Computed values

We ran r²SCAN on Co2NiSi3P6 (space group C2, #5) (+2.4% biaxial strain in the (010) plane) and found that its lowest optical phonon at the zone centre (negative if imaginary) is 67.16 cm⁻¹.
When Co2TaSi2 (space group I4/mmm, #139) is calculated with AM05, the lowest optical phonon at the zone centre (negative if imaginary) is 133.1 cm⁻¹.
We ran r²SCAN on In2ZnZrN4 (space group Pm) and found that its lowest optical phonon at the zone centre (negative if imaginary) is 88.87 cm⁻¹.
We ran PBEsol on CsGeO6I (space group P312, #149) and found that its lowest optical phonon at the zone centre (negative if imaginary) is 54.18 cm⁻¹, its mean electronic relative permittivity is 3.145, its long-wavelength refractive index (mean over directions) is 1.774 and its birefringence (extraordinary less ordinary index) is -0.211.
We ran HSE06 on Ru2Ga3 (space group I4/mmm, #139) and found that its lowest optical phonon at the zone centre (negative if imaginary) is 113.0 cm⁻¹.
When InGa3PSb3 (space group P3m1, #156) is calculated with PBEsol, the lowest optical phonon at the zone centre (negative if imaginary) is 28.52 cm⁻¹.
We ran r²SCAN on Ga3Al2AsSb4 (space group R3m, #160) (-2.4% uniaxial strain along [0001], other dimensions held) and found that its lowest optical phonon at the zone centre (negative if imaginary) is 35.13 cm⁻¹.
When CdCN2 (space group R-3m, #166) (+2.4% shear strain between [11-20] and [1-100]) is calculated with PBEsol, the lowest optical phonon at the zone centre (negative if imaginary) is 186.8 cm⁻¹, the mean electronic relative permittivity is 4.565 and the long-wavelength refractive index (mean over directions) is 2.137.
When ScAl4As5 (space group I-4, #82) is calculated with HSE06, the lowest optical phonon at the zone centre (negative if imaginary) is 98.40 cm⁻¹.
When GeTe (space group R-3m, #166) is calculated with LDA, the lowest optical phonon at the zone centre (negative if imaginary) is 58.09 cm⁻¹.
We ran r²SCAN on HfZr2SiC4 (space group P3m1) (+1.5% biaxial strain in the (11-20) plane, other dimensions held) and found that its lowest optical phonon at the zone centre (negative if imaginary) is 54.35 cm⁻¹.
When Mo2P3 (space group P-6m2) (+2.25% biaxial strain in the (0001) plane) is calculated with HISS, the lowest optical phonon at the zone centre (negative if imaginary) is 153.0 cm⁻¹.
We ran PET-OMAD-S (machine-learned potential) on Ge5Si3 (space group R3m) (+1.2% uniaxial strain along [11-20]) and found that its lowest optical phonon at the zone centre (negative if imaginary) is 53.80 cm⁻¹.
We ran HSE06 on BaSrIrGa (space group R3m, #160) and found that its lowest optical phonon at the zone centre (negative if imaginary) is 53.52 cm⁻¹.
When Sc2RuMg (space group P4/mmm, #123) (at 1.5 GPa) is calculated with PET-OMat-S (machine-learned potential), the lowest optical phonon at the zone centre (negative if imaginary) is 136.3 cm⁻¹.
We ran SevenNet-l3i5 (machine-learned potential) on YCoSi (space group P4/nmm, #129) and found that its lowest optical phonon at the zone centre (negative if imaginary) is 126.0 cm⁻¹.
When Al5As4Sb (space group I-4, #82) (-1.6% uniaxial strain along [001]) is calculated with r²SCAN, the lowest optical phonon at the zone centre (negative if imaginary) is 105.2 cm⁻¹, the mean lattice thermal conductivity at 300 K is 50.26 W/(m K), the lattice thermal conductivity across the c axis at 300 K is 51.01 W/(m K), the lattice thermal conductivity along the c axis at 300 K is 48.77 W/(m K) and the mean lattice thermal conductivity at 300 K with a single isotope of each element is 50.93 W/(m K).
We ran EAM (force field) on Ta5Al (space group Cmmm, #65) (remark: doubtful: it relaxed to a cell whose proportions differ from the given one's by over 8%) and found that its lowest optical phonon at the zone centre (negative if imaginary) is 64.59 cm⁻¹.
When SrTe (space group P63/mmc) (at 6 GPa) is calculated with optB88-vdW, the lowest optical phonon at the zone centre (negative if imaginary) is 102.0 cm⁻¹.
When Pt2CuGa (space group Pmmm, #47) is calculated with PBEsol, the lowest optical phonon at the zone centre (negative if imaginary) is 75.14 cm⁻¹.
We ran PBEsol on MnIn (space group P4/mmm, #123) and found that its lowest optical phonon at the zone centre (negative if imaginary) is 164.9 cm⁻¹.
We ran r²SCAN on Cs2CaMgSb2 (space group P-4m2, #115) and found that its lowest optical phonon at the zone centre (negative if imaginary) is 46.98 cm⁻¹, its mean lattice thermal conductivity at 300 K is 1.256 W/(m K), its lattice thermal conductivity across the c axis at 300 K is 1.545 W/(m K), its lattice thermal conductivity along the c axis at 300 K is 0.679 W/(m K) and its mean lattice thermal conductivity at 300 K with a single isotope of each element is 1.263 W/(m K).
We ran r²SCAN on Mn3HgS2Te2 (space group P3m1, #156) (remark: not the ground state) and found that its lowest optical phonon at the zone centre (negative if imaginary) is 21.28 cm⁻¹.
When GaAl4N5 (space group I4/m, #87) (+1.5% uniaxial strain along [001]) is calculated with PBEsol, the lowest optical phonon at the zone centre (negative if imaginary) is 239.1 cm⁻¹, the mean lattice thermal conductivity at 300 K is 24.90 W/(m K), the lattice thermal conductivity across the c axis at 300 K is 25.71 W/(m K), the lattice thermal conductivity along the c axis at 300 K is 23.29 W/(m K) and the mean lattice thermal conductivity at 300 K with a single isotope of each element is 25.04 W/(m K).
We ran MACE-MPA-0 (machine-learned potential) on InAl4PSb4 (space group R3m, #160) and found that its lowest optical phonon at the zone centre (negative if imaginary) is 31.06 cm⁻¹.
We ran HSE06 on chalcopyrite CdGeP2 (space group I-42d, #122) and found that its lowest optical phonon at the zone centre (negative if imaginary) is 66.84 cm⁻¹.
We ran MACE-MPA-0+D3(BJ) (machine-learned potential) on SrScAgTe3 (space group Cmcm, #63) and found that its lowest optical phonon at the zone centre (negative if imaginary) is 40.00 cm⁻¹.
When Nb2MoO8 (space group P1, #1) is calculated with PBEsol, the lowest optical phonon at the zone centre (negative if imaginary) is 57.89 cm⁻¹, the mean electronic relative permittivity is 5.472 and the long-wavelength refractive index (mean over directions) is 2.339.
We ran r²SCAN+D3(BJ) on CsAgOsO4 (space group I-4, #82) (on the lattice of CsNaOsO4) and found that its lowest optical phonon at the zone centre (negative if imaginary) is 50.33 cm⁻¹.
We ran PET-MAD-S 1.6+D3(BJ) (machine-learned potential) on Mg4Cl3FAt4 (space group I-42m, #121) and found that its lowest optical phonon at the zone centre (negative if imaginary) is -103.1 cm⁻¹.
We ran PBEsol on SrSi2 (space group P63/mmc, #194) and found that its lowest optical phonon at the zone centre (negative if imaginary) is 77.51 cm⁻¹, its resistivity from phonons at 300 K (in the basal plane) is 23.50 μΩ cm, its resistivity from phonons at 300 K (along c) is 50.47 μΩ cm, its electron-phonon coupling constant λ is 0.575 and its electrons' mean free path at 300 K is 5.916 nm.
We ran HSE06 on CaPt2Sn (space group P4/mmm, #123) and found that its lowest optical phonon at the zone centre (negative if imaginary) is 44.32 cm⁻¹.